O4 Sn1 Zn2 in P4122, Gd-on-Sn substitution (Gd_Sn) by r2SCAN → nearest-neighbour Gd–O distance, charge state +1 2.18 Å, off-center distance of the Gd dopant, charge state +1 0.30 Å, nearest-neighbour Gd–O distance, charge state 0 2.17 Å, off-center distance of the Gd dopant, charge state 0 0.13 Å, nearest-neighbour Gd–O distance, charge state -1 2.18 Å, off-center distance of the Gd dopant, charge state -1 0.15 Å